Simulation summary

Formula  Symmetry  System  Theory  Remark  Result
Mn2Zr2CGe2  I4/mmm  (100) surface, 5.7 Å film  HSE06  -  density of states within about 0.2 eV of the Fermi level 0.371 states/eV per atom; spin polarisation near the Fermi level -23.31 %; largest spin moment on one atom 3.967 μB
(100) La2Rh2In surface  P4/mbm  3.8 Å thick  HSE12  -  density of states within about 0.2 eV of the Fermi level 0.564 states/eV per atom
Hf3Cu  P4/mmm  -  HSE06  -  density of states within about 0.2 eV of the Fermi level 0.557 states/eV per atom; mean Fermi velocity 2.965 10⁵ m/s
(110) α-ZrSi surface  Pnma  9.9 Å thick  SG4  -  density of states within about 0.2 eV of the Fermi level 0.453 states/eV per atom
IrZn2Ge  -  (0001)-cut slab, ~8 Å thick, indexed on the ordered crystal's axes, outermost Zn replaced by Hg  PBEsol  -  density of states within about 0.2 eV of the Fermi level 0.465 states/eV per atom
(10-10) Bi2AsSe surface  R-3m  10.6 Å thick  HSE06  -  density of states within about 0.2 eV of the Fermi level 0.225 states/eV per atom
Ba3Pd3Cu  -  (001)-cut slab, ~15 Å thick, indexed on the ordered crystal's axes, outermost Pd replaced by Pt  vdW-DF-cx  -  density of states within about 0.2 eV of the Fermi level 0.301 states/eV per atom
(110) Zr4CrZn3 surface  P4/mmm  11.6 Å thick  PBEsol  -  density of states within about 0.2 eV of the Fermi level 0.899 states/eV per atom; spin polarisation near the Fermi level -10.81 %; largest spin moment on one atom 2.003 μB
Ni2AuCu8  -  (001) film, about 11 Å thick (on the ordered crystal's own axes), with Pt for the outermost Cu  HSE03  -  density of states within about 0.2 eV of the Fermi level 0.276 states/eV per atom
(100) Y4SiAs2Se surface  I-4m2  8.6 Å thick  SOGGA  -  density of states within about 0.2 eV of the Fermi level 0.157 states/eV per atom
(010) FeNi5 surface  Cmmm  10.4 Å thick  PBEsol  -  density of states within about 0.2 eV of the Fermi level 0.991 states/eV per atom; largest spin moment on one atom 2.776 μB
HfTaSe2Te2  Cm  sheet, 1 layer  rVV10  -  density of states within about 0.2 eV of the Fermi level 0.513 states/eV per atom
(110) SrY4Rh5 surface  P4/mmm  7.2 Å thick  HSE06  doubtful  density of states within about 0.2 eV of the Fermi level 0.559 states/eV per atom
(110) TiIrPdCu surface  F-43m  4.3 Å thick  HSE06  -  density of states within about 0.2 eV of the Fermi level 0.404 states/eV per atom
(110) V3SiC surface  Cmcm  11.5 Å thick  vdW-DF2  -  density of states within about 0.2 eV of the Fermi level 0.760 states/eV per atom
(010) Ti2TaRu3 surface  Cmmm  6.5 Å thick  PBEsol  -  density of states within about 0.2 eV of the Fermi level 0.819 states/eV per atom